Computed values

MoNbAlC in P-6m2 was studied in LDA, where its atomic volume equals 13.5 Å3/atom.